DFT results

Task: estimate the HSE06 result for a neutral Sn interstitial in La2Pd6BSn (#12) (30-atom cell, from the pure elements) (remark: doubtful: it includes the strain energy of another functional's geometry).
Answer: ΔEf 0.42 eV

Q: What does PET-MAD-S 1.6 (machine-learned potential) give for a neutral Ge-on-Ti antisite (4-fold site) in Ti3Ge2 (#127) (30-atom cell, Ge-rich)?
A: The ΔEf is 0.90 eV.

Q: What does AM05 give for a neutral Sr vacancy in CaSrPI (#160) (28-atom cell, from the pure elements) (remark: doubtful: it includes the strain energy of another functional's geometry)?
A: The ΔEf is 5.06 eV.

Task: estimate the GGA-PBEsol result for a neutral Pd-on-La antisite in Pd7La (#225) (32-atom cell, Pd-rich).
Answer: ΔEf 0.84 eV